the aqueous cleavage of the Si-Si bond of SiH2F-SiH3 (a cluster model of silicon) by F⁻ with NH4⁺, 3 further explicit waters, etchant at 1 mol/L, its parts already together, associative path | PBE0-D3(BJ)/SMD//B3LYP-D4 (remark: this method missed its lab check; no saddle was found, so a constrained structure stands in for it) | activation free energy from the separated reactants to the first transition state (Si–F bond formation) at 25 °C 27.2 kJ mol⁻¹